DFT results

[DFT-r2SCAN] IrNi8 (I4/mmm): μ_0M_s = 0.85 T, degree of spin polarisation at the Fermi energy = -69 %
[r2SCAN+rVV10] ThCaNa2Se4 (P2/m): Th 6d electron count per atom (filled states) = 2.3, Th 5f electron count per atom (filled states) = 0.6, centroid of the occupied Th 5f PDOS (E_VBM = 0) = -0.92 eV, Se 4p electron count per atom (filled states) = 4.9, centroid of the occupied Se 4p PDOS (E_VBM = 0) = -1.33 eV
[r2SCAN+U] PuPb2NaCl8 (P2/m): net spin moment = 0.42 μ_B/atom
[DFT-r2SCAN] SnPu3C (Pm-3m): real dielectric function ε_1(633 nm) = 11, imaginary part of the dielectric function at 633 nm = 19
[DFT-r2SCAN] Al3Zn2Ag7 (P2/m): volume-normalised absorption cross-section of a small spherical particle in water over 400–700 nm = 13 μm²/μm³, volume-normalised absorption cross-section of a small spherical particle in water over 700–1350 nm = 2.6 μm²/μm³
[DFT-r2SCAN] InFe2MnC (C2/m): 46 component of the elastic stiffness tensor in Voigt notation = 8.1 GPa
[DFT-r2SCAN] Sn2Pt2CaBa (P-3m1): bulk modulus B = 65 GPa
[DFT-r2SCAN] Al2Cu2TeS3 (C2): 46 component of the elastic stiffness tensor in Voigt notation = 0.4 GPa